- AgReO₄ (silver perrhenate) (space group I-4): DFT (r2SCAN) energy of formation -1.26 eV/atom; vs experiment: AgReO4 (I41/a): formation enthalpy -176 kcal/mol, or -1.27 eV/atom (298 K)
- MgZr₂Sn (space group P4/mmm): hybrid DFT (HSE06) (remark: doubtful: it includes the strain energy of another functional's geometry) energy of formation -0.34 eV/atom
- PdAgAl₂ (space group P4/mmm): hybrid DFT (HSE06) (remark: doubtful: it includes the strain energy of another functional's geometry) energy of formation -0.54 eV/atom
- Sb4Se4BrCl3 (space group Cm): r²SCAN+D3(BJ) energy of formation -0.59 eV/atom
- Au₂PdIn (space group I-4m2): DFT (r2SCAN) energy of formation -0.30 eV/atom
- HfNiP (space group P-6m2): PET-OMat-S (machine-learned potential) energy of formation -1.10 eV/atom
- Ta₂RhSi₂ (space group P4/mbm): DFT (r2SCAN) energy of formation -0.63 eV/atom
- IrCd₂ (space group Fm-3m): vdW-DF-C09 energy of formation 0.42 eV/atom
- CdInPSe (space group R3m): RPA@r²SCAN energy of formation -0.50 eV/atom
- In₂GaP₂Bi (space group Cm): DFT (PBEsol) energy of formation -0.10 eV/atom
- RuPb₄P₄ (space group P1): BLYP energy of formation 0.04 eV/atom
- TaIr3 (space group P63/mmc): hybrid DFT (HSE06) (remark: doubtful: it includes the strain energy of another functional's geometry) energy of formation -0.85 eV/atom
- NaBeP (space group P4/nmm): PET-OMat-S+D3(BJ) (machine-learned potential) energy of formation -0.48 eV/atom
- Ga₂PBi (space group I-42d): PBEsol+D3(BJ) energy of formation -0.09 eV/atom
- Ba₂ZrSnO₆ (space group I4/m): DFT (LDA) (remark: doubtful: it includes the strain energy of another functional's geometry) energy of formation -3.21 eV/atom
- Ta3As (space group Pm-3n): WC energy of formation -0.20 eV/atom
- ordered Al₀.₅In₀.₅Se₂ (space group C2/m): PBEsol+D3(BJ) (remark: doubtful: it includes the strain energy of another functional's geometry) energy of formation -0.49 eV/atom
- BaRuZnGe₂ (space group I-4m2): hybrid DFT (HSE06) energy of formation -0.32 eV/atom
- Mg₃ZnGe₂O₈ (space group R-3m): hybrid DFT (HSE06) energy of formation -2.26 eV/atom
- AuTlI₂Br₂ (space group C2/c): DFT (LDA) (remark: doubtful: it includes the strain energy of another functional's geometry) energy of formation -0.57 eV/atom
- NaGaGe (space group P63/mmc): rSCAN energy of formation -0.20 eV/atom
- Pt₄Pd₃Al (space group I4/mmm): r²SCAN+D3(BJ)-ATM+SOC energy of formation -0.37 eV/atom
- Ag₄CuAu₃P₄ (space group I-42m): DFT (r2SCAN) energy of formation 0.21 eV/atom
- AgCuIn2Se2Te2 (space group C2): r²SCAN+D4+SOC energy of formation -0.42 eV/atom
- TiPd₂Sn (space group P4/mmm): DFT (r2SCAN) energy of formation -0.54 eV/atom
- BaAg2Te2 (space group I4/mmm): DFT (r2SCAN) energy of formation -0.89 eV/atom
- Ti₃NbCN₃ (space group Pmm2): DFT (PBEsol) energy of formation -1.55 eV/atom
- HgPb₃S₂Se₂ (space group Pmm2): rSCAN energy of formation -0.49 eV/atom
- CuZr3N (space group Pmmm): MACE-MPA-0 (machine-learned potential) energy of formation -0.65 eV/atom
- Zr₂CrZn₃ (space group R-3m): OFR2 (remark: doubtful: it includes the strain energy of another functional's geometry) energy of formation -0.19 eV/atom
- VGa3 (space group I4/mmm): DFT (PBEsol) energy of formation -0.22 eV/atom
- SnGeSSe₃ (space group Pm): DFT (r2SCAN) (remark: doubtful: it includes the strain energy of another functional's geometry) energy of formation -0.29 eV/atom